Task: estimate the transition-state theory on PBE0-D3(BJ) on r²SCAN+rVV10 geometries result for one HF molecule in a-GeO$_{2}$ (remark: not checked against measurements; a learned potential made the glass; may hold only below about 10^1 Pa; uncertain by an order of magnitude or more; a real film may be far more permeable; in some cells a lower path may be missing, or the gas reacts beyond the saddle, or one of the path's saddles is unconfirmed, so the barrier may be too low).
Answer: lg P at 25 °C (permeability P in mol/(m·s·Pa), dilute permeant, median over 5 cells) -14.9

Task: estimate the transition-state theory on r²SCAN+rVV10 result for one H2 molecule in a-Y$_{2}$Si$_{2}$O$_{7}$ (at one cell's bottleneck, in a ring of 3 Y, 2 Si and 5 O atoms, centred 1.8 Å from the nearest atom of the undisturbed glass, closest contact H to O 1.93 Å) (remark: not checked against measurements; a learned potential made the glass; bonds of the glass change; uncertain by an order of magnitude or more; a real film may be far more permeable).
Answer: log10 of that cell's dilute-gas permeability in mol/(m s Pa) at 25 °C -39.7, log10 of that cell's dilute-gas permeability in mol/(m s Pa) at 200 °C -29.9, log10 of that cell's dilute-gas permeability in mol/(m s Pa) at 400 °C -25.0 and log10 of that cell's dilute-gas permeability in mol/(m s Pa) at 900 °C -19.9

Q: What does transition-state theory on rev-vdW-DF2 on r²SCAN+rVV10 geometries give for one CO molecule in a-GeSe$_{2}$ (remark: not checked against measurements; a learned potential made the glass; uncertain by an order of magnitude or more; a real film may be far more permeable; in some cells a lower path may be missing, or one of the path's saddles is unconfirmed, so the barrier may be too low, or what the saddle joins is unconfirmed, or the top is approximate, as no saddle converged)?
A: The lg P at 25 °C (permeability P in mol/(m·s·Pa), dilute permeant, median over 5 cells) is -25.0, the lg P at 200 °C (permeability P in mol/(m·s·Pa), dilute permeant, median over 5 cells) is -21.2 and the lg P at 400 °C (permeability P in mol/(m·s·Pa), dilute permeant, median over 5 cells) is -19.2.